{"compound": "Al5Mo(10-10) surface", "space_group": "P6322", "system": "slab thickness = 12.8 Å", "method": "r2SCAN+rVV10", "work function φ [eV]": 4.15}
{"compound": "delta-titanium hydride", "space_group": "Fm-3m", "system": "Pb atom occupying a Ti lattice site (Pb_Ti), substitution level 1/8", "method": "LDA", "density of electronic states g(E) within roughly 0.4 eV on either side of the Fermi level [states/eV per atom]": 0.478}